3C-SiC (F-43m), beryllium on the silicon site, 3C polytype, charge -1, spin 1/2, about C3v symmetry, nucleus: Si with 4 C at 1.88 to 1.89 Å, 4.64 Å from the atom with the most spin, mean of 3 alike
functional: DD-PBE0 on HSE06 geometries
remark: the isotropic part lacks core polarization
isotropic ²⁹Si hyperfine coupling a: -1.99 MHz
axial ²⁹Si hyperfine coupling b (A∥ = a + 2b): -1.05 MHz